1. SnB2TiS6 (R-3, no. 148): PBEsol incompressibility 55 GPa
2. In3GaS4Te2 (P1): PET-OMat-S (machine-learned potential) incompressibility 18 GPa